Compound, Case, Theory, Remark, XPS chemical shift of Hf 4f7/2 from the substrate component [eV]
bare (001) surface of monoclinic HfO₂, "surface Hf atom (bonded to 4 O and 2 H; 0.8 Å below the adsorbate-free surface's top heavy atom) beside reacted Si2H6 (split into H5Si2 (on Hf and O) and H (on Hf)), surface coverage 0.95 nm⁻²", PBEsol ΔSCF on r2SCAN+rVV10 geometries, "its lab check passed, but had no case like this; the surface is metastable, as it has a lower form; other products may be lower; less sure for a transition metal in a compound", -0.16